First-principles data

Q: What does HSE06 give for interstitial H near the interface of SiO2 on Si(001) (model 2) (1.3 Å into the Si from interface 1, bonded to 2 Si at charge +1, bonded to 1 Si at charge -1) (remark: one site in one model; this method missed its lab check; includes rebonding)?
A: The vertical charge transition level above the Si VBM (charge +1 → 0) is 0.97 eV, the lattice relaxation energy following the vertical +1 → 0 transition is 0.42 eV, the vertical charge transition level above the Si VBM (charge 0 → +1) is -0.07 eV, the lattice relaxation energy following the vertical 0 → +1 transition is 0.63 eV and the mass-weighted atomic displacement on charge capture or emission, ΔQ (+1/0) is 2.9 amu^½ Å.

Q: What does HSE06 give for a vacant Si site near the boundary between Si₃N₄ and a Si(111) substrate (7.0 Å into the Si from interface 1, at a site bonded to 4 Si) (remark: one site in one model; this method missed its lab check)?
A: The vertical charge transition level above the Si VBM (charge 0 → -1) is 0.99 eV, the lattice relaxation energy following the vertical 0 → -1 transition is 0.17 eV, the vertical charge transition level above the Si VBM (charge -1 → 0) is 0.60 eV, the lattice relaxation energy following the vertical -1 → 0 transition is 0.22 eV and the mass-weighted atomic displacement on charge capture or emission, ΔQ (0/-1) is 3.0 amu^½ Å.

Q: What does HSE06 give for interstitial B in the Si₄O₅N₂/Si(001) interface region (0.5 Å into the amorphous Si4O5N2 from interface 2, bonded to 1 O + 2 Si at charge +1, bonded to 1 N + 1 O + 1 Si at charge -1) (remark: one site in one model; one charge is only metastable; its depth differs with its charge; this method missed its lab check; includes rebonding)?
A: The vertical charge transition level above the Si VBM (charge 0 → +1) is 0.32 eV, the lattice relaxation energy following the vertical 0 → +1 transition is 0.94 eV and the mass-weighted atomic displacement on charge capture or emission, ΔQ (+1/0) is 12.8 amu^½ Å.